DFT results

Compound; Space group; System; Functional; Result
copper peroxide; #63; -; PBE+D3(BJ); electronic density of states near the Fermi level (within about 0.2 eV) 0.742 states/eV per atom
TaNbP2; Pmm2; -; LDA (VWN); electronic density of states near the Fermi level (within about 0.2 eV) 0.214 states/eV per atom
Ta3W3N4; P4mm; +1% uniaxial strain along [110]; r2SCAN; "electronic density of states near the Fermi level (within about 0.2 eV) 0.282 states/eV per atom; energy difference ΔE with respect to the unstrained lattice 2.123 meV/atom; uniaxial stress σ (positive in tension) 5.973 GPa"
TaWZr₂Si₄; #6; -; r2SCAN; electronic density of states near the Fermi level (within about 0.2 eV) 0.462 states/eV per atom